formula & case & method & remark & result \\
\hline
bare rutile TiO2(110) & etch step CH2F2(g) → CH2F (on 1 O and 1 Ti) + F (on 1 Ti) (CH2F2 breaking its C-F bond), 1.15 nm² cell & transition-state theory on r2SCAN+rVV10 & not checked against measurements; sensitive to the slab's thickness & log10 of the rate of crossing the barrier in s⁻¹ (from the gas at 1 Torr, per free site, 250 °C) -6.0; log10 of the rate of crossing the barrier in s⁻¹ (from the gas at 1 Torr, per free site, 600 °C) -2.9; log10 of the rate constant of crossing the barrier in s⁻¹ (from the adsorbed state, 25 °C) -12.7; log10 of the rate constant of crossing the barrier in s⁻¹ (from the adsorbed state, 250 °C) -1.8; log10 of the rate constant of crossing the barrier in s⁻¹ (from the adsorbed state, 600 °C) 4.1 \\
H/4H-SiC(0001) at a coverage of one H on every surface Si site & etch step (*C)2SiF2 + HF(g) → (*C)SiF3 + *CH (HF breaking the Si-C back bond; once the site has reacted with 1 HF), 0.98 nm² surface cell & transition-state theory on r2SCAN+rVV10 & this method missed its lab check on barriers; on the hexagonally stacked one of this polytype's two terraces & log10 of the rate of crossing the barrier in s⁻¹ (from the gas at 1 Torr, per free site, 25 °C) -27.5; log10 of the rate of crossing the barrier in s⁻¹ (from the gas at 1 Torr, per free site, 250 °C) -14.7; log10 of the rate of crossing the barrier in s⁻¹ (from the gas at 1 Torr, per free site, 600 °C) -7.8; log10 of the rate constant of crossing the barrier in s⁻¹ (from the adsorbed state, 25 °C) -21.8; log10 of the rate constant of crossing the barrier in s⁻¹ (from the adsorbed state, 250 °C) -7.7 \\